Simulation summary

trigonal Al₂GeS₄ (P3̄m1) by r2SCAN+rVV10 => calculated lowest direct bandgap 2.30 eV, calculated E_g^SOC 1.54 eV
monoclinic SnAl₂F₈ (P2/c) by DFT-HSE06 => calculated lowest direct bandgap 6.28 eV
orthorhombic Tl₂GeO₃ (Aem2) by DFT-r2SCAN => calculated lowest direct bandgap 2.73 eV
tetragonal Cs₁₀Si₄Te₃ (P4̄2m) by r2SCAN+rVV10 => calculated lowest direct bandgap 1.51 eV